Simulation summary

| formula | space group | system | theory | calculated largest eigenvalue gap in the neighborhood of the Fermi level [eV] | calculated ε(lowest unoccupied) − ε(highest occupied) [eV] |
|---|---|---|---|---|---|
| rhombohedral CaBi₂SnO₆ | R3 | point defect Heᵢ⁰, 40 atoms/cell | r2SCAN50 | 7.120 | 7.120 |